Computed values

We ran r2SCAN on monoclinic Ca3Ge2N2 in P21/m, monoclinic and found that its real part of the dielectric function at 633 nm is 8.5 and its imaginary part of the dielectric constant at a wavelength of 633 nm is 2.5.